O_i in a-In-Ga-Zn-O (In:Ga:Zn = 1:4:1) (charge -1, with O bonded to Ga at 1.88 Å, Ga at 2.00 Å) was studied in r²SCAN (remark: a learned potential made the glass), where its Bader charge of that O equals -0.98 e. O_i in a-In-Ga-Zn-O (In:Ga:Zn = 2:3:1) (charge -1, with O bonded to Ga at 1.93 Å, Ga at 2.06 Å, Ga at 2.13 Å, In at 2.62 Å) was studied in r²SCAN (remark: a learned potential made the glass), where its Bader charge of that O equals -1.05 e.